Simulation summary

crystal & space group & system & method & dNN(Sc) at the dislocation core, q = 0 [Å] & Loewdin partial charge of the scandium atom at the dislocation core, for overall defect charge 0 [e] & distance from the dislocation core center to the most stable site, q = 0 [Å] & excess Voronoi volume of its most stable site in the clean dislocation core, for charge state 0 [%] \\
\hline
GaN (gallium nitride) & P6_3mc, hexagonal & Sc_Ga at a c-type screw threading dislocation, Burgers vector [0001], line along [0001], lowest core structure found, one defect per 10.4 Å of line & r²SCAN & 2.04 & 1.23 & 2.6 & 2.4 \\